Relaxed structures from a DFT study of gaseous BCl2(iPr-amd); name: dichloro(N,N'-diisopropylacetamidinato)borane

They can include metastable forms and fragments. An ion may have rearranged or come apart. Learned potentials proposed many of the starting structures.

The neutral form of BCl2(iPr-amd) (1 B, 8 C, 2 Cl, 17 H and 2 N atoms, singlet), relaxed in ωB97X-D3(BJ):
30
pbc="F F F"
B 0.152 -1.165 0.515
Cl 1.762 -1.736 1.159
Cl -1.166 -2.415 0.68
C -0.825 0.184 3.316
C -0.29 1.071 2.196
C 1.087 1.653 2.528
N -0.251 0.291 0.97
C -0.125 0.675 -0.292
C -0.291 2.03 -0.889
N 0.218 -0.458 -0.89
C 0.215 -0.819 -2.297
C -1.203 -1.12 -2.793
C 1.153 -2.007 -2.494
H -0.896 0.753 4.255
H -0.149 -0.671 3.478
H -1.818 -0.213 3.062
H -0.999 1.904 2.037
H 1.815 0.843 2.678
H 1.454 2.294 1.71
H 1.039 2.262 3.444
H 0.697 2.431 -1.164
H -0.767 2.717 -0.178
H -0.9 1.973 -1.803
H 0.615 0.045 -2.859
H -1.623 -1.974 -2.243
H -1.87 -0.257 -2.639
H -1.193 -1.359 -3.868
H 1.195 -2.293 -3.556
H 0.794 -2.872 -1.915
H 2.169 -1.767 -2.148

The cation of BCl2(iPr-amd) (1 B, 8 C, 2 Cl, 17 H and 2 N atoms, charge +1, doublet), relaxed in ωB97X-D3(BJ):
30
pbc="F F F"
B 0.156 -1.239 0.546
Cl 1.781 -1.765 1.042
Cl -1.211 -2.351 0.772
C -0.806 0.155 3.315
C -0.294 1.06 2.201
C 1.079 1.684 2.517
N -0.156 0.291 0.975
C -0.128 0.691 -0.299
C -0.289 2.038 -0.896
N 0.126 -0.483 -0.887
C 0.216 -0.824 -2.296
C -1.211 -1.121 -2.796
C 1.158 -2.011 -2.472
H -0.908 0.743 4.237
H -0.096 -0.665 3.507
H -1.785 -0.277 3.066
H -1.015 1.868 1.992
H 1.825 0.897 2.7
H 1.432 2.331 1.7
H 0.98 2.297 3.424
H 0.703 2.434 -1.171
H -0.756 2.73 -0.182
H -0.902 1.984 -1.807
H 0.604 0.067 -2.817
H -1.625 -1.996 -2.276
H -1.886 -0.265 -2.645
H -1.161 -1.336 -3.873
H 1.22 -2.263 -3.54
H 0.78 -2.891 -1.931
H 2.169 -1.781 -2.108

The anion of BCl2(iPr-amd) (1 B, 8 C, 2 Cl, 17 H and 2 N atoms, charge -1, doublet), relaxed in ωB97X-D3(BJ):
30
pbc="F F F"
B 0.541 -0.608 -0.998
Cl -0.681 -0.396 -2.465
Cl 1.968 -1.653 -1.662
C -1.177 -3.179 -0.219
C -1.37 -1.787 0.384
C -1.882 -1.881 1.823
N -0.11 -1.075 0.309
C 0.052 0.272 0.779
C 0.389 0.623 2.205
N 0.902 0.664 -0.273
C 1.225 2.014 -0.654
C 2.2 1.983 -1.831
C -0.02 2.855 -0.982
H -0.436 -3.747 0.367
H -0.804 -3.101 -1.251
H -2.13 -3.737 -0.232
H -2.146 -1.263 -0.215
H -1.119 -2.341 2.474
H -2.126 -0.886 2.224
H -2.798 -2.496 1.867
H 0.56 1.708 2.299
H -0.412 0.345 2.906
H 1.318 0.102 2.524
H 1.739 2.503 0.2
H 2.499 3.005 -2.121
H 3.099 1.403 -1.573
H 1.728 1.495 -2.698
H -0.543 2.431 -1.853
H 0.255 3.903 -1.2
H -0.72 2.842 -0.132

The neutral form of BCl(iPr-amd) (1 B, 8 C, 1 Cl, 17 H and 2 N atoms, doublet), relaxed in ωB97X-D3(BJ):
29
pbc="F F F"
B 1.091 -0.023 -0.402
Cl 2.58 0.25 -1.288
C -0.667 2.857 1.293
C 0.448 1.829 1.497
C 1.83 2.466 1.389
N 0.328 0.755 0.534
C -0.657 -0.268 0.483
C -1.399 -0.79 1.667
N 0.115 -1.085 -0.403
C -0.414 -2.033 -1.368
C -1.132 -1.321 -2.518
C 0.711 -2.935 -1.867
H -0.625 3.64 2.067
H -0.567 3.334 0.305
H -1.658 2.379 1.339
H 0.343 1.4 2.512
H 2.624 1.726 1.57
H 1.982 2.888 0.383
H 1.935 3.278 2.124
H -2.107 -1.575 1.36
H -0.706 -1.229 2.411
H -1.972 0.009 2.161
H -1.149 -2.66 -0.832
H -1.597 -2.043 -3.207
H -0.416 -0.708 -3.09
H -1.917 -0.654 -2.128
H 1.475 -2.343 -2.396
H 1.201 -3.451 -1.028
H 0.32 -3.691 -2.565

The cation of BCl(iPr-amd) (1 B, 8 C, 1 Cl, 17 H and 2 N atoms, charge +1, singlet), relaxed in ωB97X-D3(BJ):
29
pbc="F F F"
B 0.306 0.593 -0.959
Cl 0.744 1.467 -2.337
C 3.178 1.14 0.604
C 2.341 -0.12 0.801
C 2.959 -1.353 0.144
N 0.992 0.117 0.265
C -0.207 -0.398 0.614
C -0.583 -1.132 1.837
N -0.948 -0.032 -0.447
C -2.403 0.013 -0.657
C -2.971 1.321 -0.11
C -2.692 -0.189 -2.14
H 4.175 0.997 1.044
H 3.311 1.358 -0.467
H 2.71 2.01 1.087
H 2.212 -0.301 1.88
H 2.337 -2.248 0.296
H 3.081 -1.194 -0.94
H 3.953 -1.553 0.571
H -0.533 -0.434 2.689
H -1.596 -1.545 1.764
H 0.143 -1.937 2.026
H -2.82 -0.836 -0.091
H -4.063 1.343 -0.237
H -2.549 2.183 -0.65
H -2.751 1.439 0.963
H -2.277 0.638 -2.737
H -2.268 -1.136 -2.505
H -3.778 -0.21 -2.308

The anion of BCl(iPr-amd) (1 B, 8 C, 1 Cl, 17 H and 2 N atoms, charge -1, singlet), relaxed in ωB97X-D3(BJ):
29
pbc="F F F"
B 0.114 0.782 1.069
Cl 0.861 1.508 2.559
C 2.027 0.757 -2.136
C 1.099 1.628 -1.28
C 1.856 2.787 -0.632
N 0.444 0.835 -0.287
C -0.503 -0.324 -0.531
C -1.691 0.201 -1.329
N -0.854 -0.252 0.943
C -1.056 -1.421 1.769
C -2.268 -2.216 1.275
C 0.193 -2.311 1.836
H 1.468 -0.113 -2.512
H 2.859 0.374 -1.52
H 2.443 1.327 -2.986
H 0.337 2.063 -1.962
H 1.172 3.424 -0.05
H 2.353 3.407 -1.399
H 2.624 2.403 0.059
H -2.093 1.162 -0.915
H -1.416 0.375 -2.388
H -2.514 -0.535 -1.332
H -1.275 -1.054 2.791
H -2.078 -2.563 0.246
H -2.464 -3.094 1.915
H -3.167 -1.578 1.261
H 1.035 -1.753 2.278
H 0.475 -2.601 0.812
H 0.018 -3.218 2.445
